Computed values

A neutral F vacancy in Rb2SiH5F in I4mm (36-atom cell, from the pure elements) was studied in PBEsol, where its defect formation energy equals 5.80 eV.
Within r²SCAN+SOC, a neutral vacant Sn site (Va$_{\mathrm{Sn}}$) (next to 3 S and 3 Se) in a sheet of Sn$_2$PtS$_4$Se$_2$ (27-atom supercell, elemental reference states) (remark: doubtful: it includes the strain energy of another functional's geometry) is found to have a defect formation energy of 3.40 eV.
Within r2SCAN, a neutral vacant O site (Va$_{\mathrm{O}}$) in CeCuOS in No. 129 (32-atom supercell, elemental reference states) (remark: doubtful: it includes the strain energy of another functional's geometry) is found to have a defect formation energy of 5.68 eV.
The neutral Sc self-interstitial (Sc$_{\mathrm{i}}$) in Sc$_4$BiSb$_2$ in No. 122 (28-atom supercell, elemental reference states) was studied in PET-OMAD-S (machine-learned potential), where its defect formation energy equals 2.59 eV.